{"compound": "amorphous Si3N4 film surface with NH2 and NH site densities of 4.3 and 4.3 nm⁻², respectively", "system": "reaction [C5H7O2]* + Ru(C6H6)(chd) → [C5H7O2]Ru(C6H6)* + chd (Ru(C6H6)(chd) = (benzene)(1,3-cyclohexadiene)ruthenium) at a full inhibitor layer of acetylacetone (enol) (bound by Hacac + NH2* → C5H7O2* + NH3; 3.4 per nm²), less one molecule per cell,, 1.16 nm² periodic slab, gas held at 10 Pa", "method": "transition-state theory on r2SCAN+rVV10", "remark": "not checked against measurements; from a constrained structure, not a true saddle; its edge-sharing tetrahedra may be unusually reactive; one patch of a glass that a learned potential made; the slab has a lower form; the true top may be higher; with estimated vibrations", "Arrhenius activation energy for reaction from the adsorbed state (250 °C) [eV]": 2.66, "log10 of the prefactor of the reaction from the adsorbed state in s⁻¹ at 250 °C": 13.3, "log10 of the forward rate constant from the adsorbed state (s⁻¹) at 250 °C": -12.4, "log10 of the reaction probability at 250 °C": -24.7}
{"compound": "methylated amorphous SiO2 with 2.8 × 10¹⁴ Si-CH3/cm² and 1.4 × 10¹⁴ OH/cm² (SiOCH model)", "system": "reaction O-H* + Ru(EtCp)2 → O-Ru(EtCp)* + EtCpH (Ru(EtCp)2 = bis(ethylcyclopentadienyl)ruthenium) at a full inhibitor layer of (dimethylamino)dimethyl(octyl)silane (bound by SiMe2(nOct)(NMe2) + H* → SiC10H23* + C2H7N; 0.7 per nm²), 1.45 nm² periodic slab, gas held at 10 Pa", "method": "transition-state theory on rev-vdW-DF2//r2SCAN+rVV10", "remark": "not checked against measurements; one patch of a glass that a learned potential made; the slab may have a lower form; with estimated vibrations", "Arrhenius activation energy for reaction from the adsorbed state (250 °C) [eV]": 2.18, "log10 of the forward rate constant from the adsorbed state (s⁻¹) at 250 °C": -7.9, "log10(k_−1/s⁻¹) for the reverse step at 250 °C": 7.3, "Ea for desorption of the gaseous product (Arrhenius, 250 °C) [eV]": 1.56, "decadic logarithm of the rate constant for release of the gaseous product from the surface in s⁻¹ at 250 °C": 4.2, "log10 of the reaction probability at 250 °C": -24.3}
{"compound": "clean Cu(111) surface", "system": "reaction SiMe2(tBu)(NMe2) → C8H20NSi* + H* (by C-H scission; SiMe2(tBu)(NMe2) = (tert-butyl)(dimethylamino)dimethylsilane), 0.88 nm² periodic slab, gas held at 10 Pa", "method": "transition-state theory on rev-vdW-DF2//r2SCAN+rVV10", "remark": "this method missed its lab check on sticking probabilities", "Arrhenius activation energy for reaction from the adsorbed state (250 °C) [eV]": 0.82, "log10 of the forward rate constant from the adsorbed state (s⁻¹) at 250 °C": 3.8, "log10(k_−1/s⁻¹) for the reverse step at 250 °C": 11.9, "log10 of the reaction probability at 250 °C": -7.5}
{"compound": "amorphous Al2O3 with 7.2 OH per nm²", "system": "reaction O-H* + SiMe2(C2H4CF3)(NMe2) → O-SiMe2(C2H4CF3)* + HNMe2 (SiMe2(C2H4CF3)(NMe2) = (dimethylamino)dimethyl(3,3,3-trifluoropropyl)silane), 1.11 nm² cell, gas at 10 Pa", "method": "transition-state theory on ωB97M-V//r2SCAN+rVV10", "remark": "r2SCAN+rVV10 missed its lab check on sticking probabilities; a higher saddle may lie on the way; one patch of a glass that a learned potential made; the saddle covers only part of the step; the slab has a lower form", "Arrhenius activation energy for reaction from the adsorbed state (250 °C) [eV]": 0.88, "log10 of the forward rate constant from the adsorbed state (s⁻¹) at 250 °C": 2.9, "log10(k_−1/s⁻¹) for the reverse step at 250 °C": 12.5, "log10 of the reaction probability at 250 °C": -4.3}
{"compound": "clean Ru(0001) surface", "system": "reaction Ru(EtCp)2 → C14H17Ru* + H* (by C-H scission; Ru(EtCp)2 = bis(ethylcyclopentadienyl)ruthenium) at a full inhibitor layer of diethyl sulfide (bound by Et2S → C2H5S* + C2H5*; 2.5 per nm²), 1.57 nm² periodic slab, gas held at 10 Pa", "method": "transition-state theory on r2SCAN+rVV10", "remark": "not checked against measurements; an unconfirmed saddle; the inhibitors move aside, over an unknown barrier; with estimated vibrations", "Arrhenius activation energy for reaction from the adsorbed state (250 °C) [eV]": 1.12, "log10 of the prefactor of the reaction from the adsorbed state in s⁻¹ at 250 °C": 12.8, "log10 of the forward rate constant from the adsorbed state (s⁻¹) at 250 °C": 2.1, "log10(k_−1/s⁻¹) for the reverse step at 250 °C": 9.6, "log10 of the reaction probability at 250 °C": -9.5}
{"compound": "clean W(110) surface", "system": "reaction HfCl4 → HfCl3* + Cl* at a full inhibitor layer of bis(dimethylamino)dimethylsilane (bound by SiMe2(NMe2)2 → SiC4H12N* + C2H6N*; 1.3 per nm²), 1.48 nm² periodic slab, gas held at 10 Pa", "method": "transition-state theory on rev-vdW-DF2//r2SCAN+rVV10", "remark": "not checked against measurements; from a constrained structure, not a true saddle; the inhibitors move aside, over an unknown barrier; the top may be a constrained point on the way into the layer; with estimated vibrations", "Arrhenius activation energy for reaction from the adsorbed state (250 °C) [eV]": 0.29, "log10 of the forward rate constant from the adsorbed state (s⁻¹) at 250 °C": 9.4, "log10(k_−1/s⁻¹) for the reverse step at 250 °C": 5.2, "log10 of the forward rate per site in s⁻¹ at 250 °C, ignoring the reverse reaction": -0.6}
{"compound": "clean Mo(110) surface", "system": "reaction Ru(tmm)(CO)3 → Ru(tmm)(CO)2* + CO* (Ru(tmm)(CO)3 = tricarbonyl(trimethylenemethane)ruthenium) at a full inhibitor layer of aniline (bound by aniline → C6H6N* + ½ H2; 2.6 per nm²), less one molecule per cell,, 1.54 nm² periodic slab, gas held at 10 Pa", "method": "transition-state theory on r2SCAN+rVV10", "remark": "not checked against measurements; from a constrained structure, not a true saddle; with estimated vibrations", "Arrhenius activation energy for reaction from the adsorbed state (250 °C) [eV]": 1.63, "log10 of the prefactor of the reaction from the adsorbed state in s⁻¹ at 250 °C": 13.1, "log10 of the forward rate constant from the adsorbed state (s⁻¹) at 250 °C": -2.6, "log10(k_−1/s⁻¹) for the reverse step at 250 °C": 8.0, "log10 of the forward rate per site in s⁻¹ at 250 °C, ignoring the reverse reaction": -2.6}
{"compound": "TiN (100), bare", "system": "reaction [C4H7O]* + Ru(PhEt)(Et-chd) → [C4H7O]Ru(PhEt)* + Et-chd (Ru(PhEt)(Et-chd) = (1-ethyl-1,4-cyclohexadiene)(ethylbenzene)ruthenium) at a full inhibitor layer of butanal (bound by butanal → C4H7O* + ½ H2; 5.6 per nm²), less one molecule per cell,, 1.78 nm² periodic slab, gas held at 10 Pa", "method": "transition-state theory on rev-vdW-DF2//r2SCAN+rVV10", "remark": "not checked against measurements; from a constrained structure, not a true saddle; the true top may be higher; with estimated vibrations", "Arrhenius activation energy for reaction from the adsorbed state (250 °C) [eV]": 3.03, "log10 of the forward rate constant from the adsorbed state (s⁻¹) at 250 °C": -15.3, "log10 of the reaction probability at 250 °C": -29.9}
{"compound": "amorphous MoO3 slab with a surface OH density of 4.1 per nm², modeling the native oxide on molybdenum", "system": "reaction O-H* + MoOF4 → O-MoOF3* + HF, 1.46 nm² periodic slab, gas held at 10 Pa", "method": "transition-state theory on rev-vdW-DF2//r2SCAN+rVV10", "remark": "this method missed its lab check on sticking probabilities; a lower path may exist; from a constrained structure, not a true saddle; one patch of a glass that a learned potential made; with estimated vibrations", "Arrhenius activation energy for reaction from the adsorbed state (250 °C) [eV]": 0.62, "log10 of the forward rate constant from the adsorbed state (s⁻¹) at 250 °C": 7.0, "log10 of the reaction probability at 250 °C": -3.4}
{"compound": "amorphous HfO2 with 6.7 OH per nm²", "system": "reaction O-H* + Ru(tmm)(CO)3 → O-Ru(CO)3(tmm·H)* (Ru(tmm)(CO)3 = tricarbonyl(trimethylenemethane)ruthenium) at a full inhibitor layer of trimethoxy(propyl)silane (bound by Si(nPr)(OMe)3 + H* → SiC5H13O2* + CH4O; 2.5 per nm²), less one molecule per cell,, 1.19 nm² cell, gas at 10 Pa", "method": "transition-state theory on HSE06-D3(BJ)//r2SCAN+rVV10", "remark": "not checked against measurements; one patch of a glass that a learned potential made; with estimated vibrations", "Arrhenius activation energy for reaction from the adsorbed state (250 °C) [eV]": 1.62, "log10 of the forward rate constant from the adsorbed state (s⁻¹) at 250 °C": -3.7, "log10 of the reaction probability at 250 °C": -15.1}
{"compound": "amorphous Si2N2O surface terminated with 1.7 NH2, 3.4 OH and 3.4 NH groups per nm²", "system": "reaction O-H* + B2H6 → O-BH2* + BH3* + H2 (with further changes of bonds), 1.18 nm² periodic slab, gas held at 10 Pa", "method": "transition-state theory on ωB97M-V//r2SCAN+rVV10", "remark": "r2SCAN+rVV10 missed its lab check on sticking probabilities; a lower path may exist; its edge-sharing tetrahedra may be unusually reactive; one patch of a glass that a learned potential made; other bonds change too; the slab has a lower form", "Arrhenius activation energy for reaction from the adsorbed state (250 °C) [eV]": 0.90, "log10 of the forward rate constant from the adsorbed state (s⁻¹) at 250 °C": 2.8, "log10(k_−1/s⁻¹) for the reverse step at 250 °C": 3.6, "log10 of the reaction probability at 250 °C": -9.1}
{"compound": "native oxide of Co metal (wurtzite CoO(0001) model, 5.7 bridging OH groups per nm²)", "system": "reaction [C4H9S]* + MoCl5 → Cl* + [C4H9S]MoCl4 at a full inhibitor layer of butanethiol (bound by BuSH + OH* → C4H9S* + H2O; 5.7 per nm²), 1.40 nm² periodic slab, gas held at 10 Pa", "method": "transition-state theory on r2SCAN+rVV10", "remark": "not checked against measurements; a higher saddle may lie on the way; from a constrained structure, not a true saddle; its electronic state is in doubt; with estimated vibrations", "Arrhenius activation energy for reaction from the adsorbed state (400 °C) [eV]": 1.76, "log10 of the prefactor of the reaction from the adsorbed state in s⁻¹ at 400 °C": 12.4, "log10 of the forward rate constant from the adsorbed state (s⁻¹) at 400 °C": -0.8, "log10 of the reaction probability at 400 °C": -12.9}
{"compound": "disordered RuO2 layer on Ru(0001), with 3.8 OH per nm² (a model of ruthenium's native oxide)", "system": "reaction O-H* + MoF6 → O-MoF5* + HF, 1.57 nm² cell, gas at 10 Pa", "method": "transition-state theory on r2SCAN+rVV10", "remark": "this method missed its lab check on sticking probabilities; a higher saddle may lie on the way; a structure isn't fully relaxed; one patch of a glass that a learned potential made; the reference surface relaxed to a lower form", "Arrhenius activation energy for reaction from the adsorbed state (250 °C) [eV]": 0.40, "log10 of the prefactor of the reaction from the adsorbed state in s⁻¹ at 250 °C": 12.9, "log10 of the forward rate constant from the adsorbed state (s⁻¹) at 250 °C": 9.1, "log10(k_−1/s⁻¹) for the reverse step at 250 °C": 8.9, "log10 of the reaction probability at 250 °C": 0.0}
{"compound": "amorphous TiO2 with 4.1 OH per nm²", "system": "reaction [C4H10O3P]* + Ru(tmm)(CO)3 → [C4H10O3P]Ru(tmm)(CO)2* + CO (Ru(tmm)(CO)3 = tricarbonyl(trimethylenemethane)ruthenium) at a full inhibitor layer of butylphosphonic acid (bound by BuPO3H2 + OH* → PC4H10O3* + H2O; 3.4 per nm²), less one molecule per cell,, 1.46 nm² cell, gas at 10 Pa", "method": "transition-state theory on r2SCAN+rVV10", "remark": "not checked against measurements; a lower path may exist; a spectator ligand has slipped on or left its metal; from a constrained structure, not a true saddle; one patch of a glass that a learned potential made; the constraint may raise the top; the reference layer relaxed to a lower form; the true top may be higher; with estimated vibrations", "Arrhenius activation energy for reaction from the adsorbed state (250 °C) [eV]": 1.92, "log10 of the prefactor of the reaction from the adsorbed state in s⁻¹ at 250 °C": 12.7, "log10 of the forward rate constant from the adsorbed state (s⁻¹) at 250 °C": -5.7, "log10 of the reaction probability at 250 °C": -19.2}